PET-MAD-S 1.6 (machine-learned potential) predicts that neutral antisite Al on the Ti sublattice (Al_{Ti}) (next to 4 Al, 6 Nb and 4 Ti) in rhombohedral Al2Nb2Ti3 (R-3m, #166) (28-atom host supercell, chemical potentials taken from the elemental phases) has a defect formation enthalpy ΔHf of -0.30 eV.

HISS+SOC gives a (100) slab of tetragonal La2MgN2 (I4/mmm, #139) (thickness t = 9.3 Å) a work function φ of 2.47 eV.